First-principles data

When CsLi2BiBr6 [R-3, rhombohedral] ((10-10) biaxial strain, ε = +1%) is calculated with DFT-PBEsol (remark: without LO-TO splitting), the top zone-centre optical mode is 253 cm-1.
When La4Ti3O12 [R-3, rhombohedral] ((11-20) biaxial strain, ε = +2.4%) is calculated with DFT (r2SCAN) (remark: without LO-TO splitting), the top zone-centre optical mode is 733 cm-1.
We ran PET-OMat-S (machine-learned potential) on VAu7 [Fm-3m, cubic] (remark: without LO-TO splitting) and found that its top zone-centre optical mode is 159 cm-1.
We ran PET-MAD-S 1.6 (machine-learned potential) on MgLaY [I4mm, tetragonal] (+2.25% [110]/[001] shear strain) (remark: without LO-TO splitting) and found that its top zone-centre optical mode is 215 cm-1.
When ZnB2GeO6 [R-3, rhombohedral] is calculated with DFT (r2SCAN) (remark: without LO-TO splitting), the top zone-centre optical mode is 1248 cm-1.
When ScGe2 (scandium digermanide) [Cmcm, orthorhombic] (uniaxial [001] strain of +1.2%) is calculated with DFT (LDA) (remark: without LO-TO splitting), the top zone-centre optical mode is 281 cm-1.
When TiSiO4 [I-4m2] is calculated with rigid-ion Morse (force field) (remark: without LO-TO splitting), the top zone-centre optical mode is 851 cm-1.
When BaYB2O6 [R-3, rhombohedral] (constrained to the BaScB2O6 lattice) is calculated with DFT-PBEsol (remark: without LO-TO splitting), the top zone-centre optical mode is 1284 cm-1.
When Au3TaSe2Te2 [Cmm2, orthorhombic] is calculated with DFT-PBEsol (remark: without LO-TO splitting), the top zone-centre optical mode is 243 cm-1.
We ran vdW-DF3-opt1 on RbIF2 [P63/mmc] (remark: without LO-TO splitting) and found that its top zone-centre optical mode is 465 cm-1.
When Na2CdSTe [P3m1] is calculated with hybrid DFT (HSE06) (remark: without LO-TO splitting), the top zone-centre optical mode is 249 cm-1.
We ran DFT-PBEsol on HfPtPd2 [P4/mmm, tetragonal] (remark: without LO-TO splitting) and found that its top zone-centre optical mode is 202 cm-1.
We ran DFT (r2SCAN) on In2Ga2N3Sb [R3m, rhombohedral] (P = 4 GPa) (remark: without LO-TO splitting) and found that its top zone-centre optical mode is 659 cm-1.
We ran DFT-PBEsol on ordered BaAgAs0.5P0.5 [P-6m2, hexagonal] (remark: without LO-TO splitting) and found that its top zone-centre optical mode is 207 cm-1.
When L21 MnRu2Sb is calculated with DFT (r2SCAN) (remark: without LO-TO splitting), the top zone-centre optical mode is 232 cm-1.
When HfTeS4 [C2/m] is calculated with r2SCAN+D3(BJ) (remark: without LO-TO splitting), the top zone-centre optical mode is 326 cm-1.
When Zn2HgSe2Te [Cm, monoclinic] (+0.75% [100]/[010] shear strain) is calculated with DFT (r2SCAN) (remark: without LO-TO splitting), the top zone-centre optical mode is 211 cm-1.
When AgInRuH6 [P312, trigonal] (constrained to the KInRuH6 lattice) is calculated with MACE-MPA-0 (machine-learned potential) (remark: doubtful: a control may not isolate what it is meant to, or may not be quite as described; without LO-TO splitting), the top zone-centre optical mode is 1823 cm-1.
When ordered Si2.5Ge1.5C [R3m, rhombohedral] (P = 6 GPa) is calculated with DFT-PBEsol (remark: without LO-TO splitting), the top zone-centre optical mode is 739 cm-1.
We ran DFT-PBEsol on Li4Co [I4/m] (remark: without LO-TO splitting) and found that its top zone-centre optical mode is 397 cm-1.
When GeS2 (germanium disulfide) [Fdd2, orthorhombic] (uniaxial [010] strain of +1.6%) is calculated with DFT (r2SCAN) (remark: without LO-TO splitting), the top zone-centre optical mode is 433 cm-1.
When Ga2SeTe2 [Cc] (-0.5% biaxial strain in the (010) plane) is calculated with DFT-PBEsol (remark: without LO-TO splitting), the top zone-centre optical mode is 267 cm-1.
When LuNbSi [P4/nmm, tetragonal] (constrained to the YNbSi lattice) is calculated with PET-OMat-S (machine-learned potential) (remark: without LO-TO splitting), the top zone-centre optical mode is 286 cm-1.
We ran DFT-PBEsol on ZrPt4Sn [F-43m, cubic] (remark: without LO-TO splitting) and found that its top zone-centre optical mode is 270 cm-1.
When ordered In0.5Al0.5N [R3m, rhombohedral] ((10-10) biaxial strain, ε = +1.6%) is calculated with DFT-PBEsol (remark: without LO-TO splitting), the top zone-centre optical mode is 689 cm-1.
We ran DFT-PBEsol on WO3 [Pm-3m] (+6.75% shear strain between [001] and [110]) (remark: without LO-TO splitting) and found that its top zone-centre optical mode is 627 cm-1.
We ran PET-MAD-S 1.6 (machine-learned potential) on YZrNb2Ge2 [P4mm, tetragonal] (remark: without LO-TO splitting) and found that its top zone-centre optical mode is 242 cm-1.
We ran DFT (r2SCAN) on ordered Ba0.75Ca0.25Se [Cmmm, orthorhombic] (remark: without LO-TO splitting) and found that its top zone-centre optical mode is 170 cm-1.
We ran hybrid DFT (HSE06) on Y2PtCu [P4/mmm, tetragonal] (remark: without LO-TO splitting) and found that its top zone-centre optical mode is 177 cm-1.
When Mg3BN3 [P4/mmm] (+1.2% shear strain between [110] and [001]) is calculated with DFT-PBEsol (remark: without LO-TO splitting), the top zone-centre optical mode is 1741 cm-1.
We ran DFT-PBEsol on AgLiZnTe2 [P3m1] (remark: without LO-TO splitting) and found that its top zone-centre optical mode is 308 cm-1.
We ran PET-OMat-S (machine-learned potential) on Pd2Ag2Al [I4/mmm, tetragonal] (remark: without LO-TO splitting) and found that its top zone-centre optical mode is 306 cm-1.